Computed values

compound, symmetry, system, experiment, functional, result
Hg3BeTe4, "P-43m, cubic", -, -, r²SCAN+rVV10, volumetric mass density 7.44 g/cm^3; energy relative to competing phases 28 meV/atom; E_coh 2.21 eV/atom
YAuTe2, "Cm, monoclinic", -, -, r²SCAN+rVV10, volumetric mass density 7.53 g/cm^3; energy relative to competing phases 43 meV/atom; E_coh 4.32 eV/atom
V3B2, "P4/mbm, tetragonal", -, density = 5.83 g/cm³ (X-ray), r2SCAN, volumetric mass density 5.93 g/cm^3; energy relative to competing phases -61 meV/atom; E_coh 6.08 eV/atom; DOS(EF) 0.31 per eV per atom
Mg3CdSe4, Pmn21, -, -, r²SCAN+rVV10, volumetric mass density 3.91 g/cm^3; energy relative to competing phases 15 meV/atom; E_coh 3.47 eV/atom
ZnSc2O4 spinel, -, -, -, r2SCAN, volumetric mass density 4.38 g/cm^3; energy relative to competing phases 40 meV/atom; E_coh 6.15 eV/atom
K3MnV2O8, C2/m, -, -, r²SCAN+U, volumetric mass density 3.25 g/cm^3; energy relative to competing phases 2 meV/atom
CdIn4As4Se, "R3m, rhombohedral", -, -, r²SCAN+rVV10, volumetric mass density 5.60 g/cm^3; energy relative to competing phases 8 meV/atom; E_coh 3.11 eV/atom
SbAsTe3, C2/m, -, -, r²SCAN+rVV10, volumetric mass density 6.12 g/cm^3; energy relative to competing phases 16 meV/atom; E_coh 2.73 eV/atom
ZrCO4, "I4_1/amd, tetragonal", spin polarization neglected, -, r2SCAN, volumetric mass density 4.92 g/cm^3; E_coh 6.55 eV/atom
Y2Fe2Ni15, R-3m, -, -, r2SCAN, volumetric mass density 8.25 g/cm^3; energy relative to competing phases 40 meV/atom; E_coh 4.79 eV/atom; DOS(EF) 0.91 per eV per atom
WFeB, Pnma, -, -, r2SCAN, volumetric mass density 13.25 g/cm^3; energy relative to competing phases 14 meV/atom; E_coh 6.58 eV/atom; DOS(EF) 0.57 per eV per atom
Cu2BeSnTe4, "I-42m, tetragonal", -, -, r2SCAN, volumetric mass density 5.88 g/cm^3; E_coh 3.22 eV/atom; DOS(EF) 0.058 per eV per atom